DFT results

aluminum nitride, zirconium dopant on an aluminum site adjacent to a zirconium dopant on an aluminum site (Zr_{Al}–Zr_{Al}), charge +1, spin 1/2, about Cs symmetry, nucleus: Al with 4 N at 1.86 to 1.91 Å, 3.11 Å from the atom with the most spin | HSE (remark: the isotropic part lacks core polarization) | isotropic hyperfine parameter a for ²⁷Al -5.68 MHz | ²⁷Al dipolar hyperfine coupling b (A_∥ = a_iso + 2b) 2.96 MHz
α-Al2O3 (space group R-3c), F on O's site next to Ge on Al's site, charge -1, spin 1/2, about C1 symmetry, nucleus: Al with 6 O at 1.87 to 2.03 Å, 3.03 Å from the atom with the most spin | DD-PBE0 on HSE06 geometries (remark: this charge is never the stable one; the isotropic part lacks core polarization) | isotropic hyperfine parameter a for ²⁷Al 14.8 MHz | ²⁷Al dipolar hyperfine coupling b (A_∥ = a_iso + 2b) 3.50 MHz